{"compound": "clean molybdenum (110) versus OH-terminated amorphous SiO2 (4.1 OH/nm²)", "system": "initial uptake of MoCl5 after the inhibitor pinacolborane (100 Pa; a full layer wherever it stays), precursor at 10 Pa", "method": "transition-state theory on optB88-vdW//r²SCAN+rVV10 (no better than guessing on published processes)", "remark": "r2SCAN+rVV10 missed its lab check on sticking probabilities; first steps on ideal surfaces, not a film's selectivity; one patch of a glass that a learned potential made; the slab has a lower form; this approach missed its lab check on selectivity; uptake on Mo(110) is rough; uptake on SiO2 is rough", "log10(R_Mo(110)/R_SiO2) for uptake at 250 °C": 0.0}